First-principles data

GeSe, 2D sheet
functional: PBE
ionization energy: 4.90 eV

rhombohedral Li9P2N [#166], biaxial ε∥ = +3%, (10-10) plane
functional: MACE-MPA-0+D3(BJ) (machine-learned potential)
volume: 16.4 Å³/atom

rhombohedral Ni2P2S3Se3 [#146]
functional: rev-vdW-DF2
volume: 19.5 Å³/atom

orthorhombic MgScYO4 [#39], under an applied pressure of 6 GPa
functional: PET-OMat-S (machine-learned potential)
volume: 11.6 Å³/atom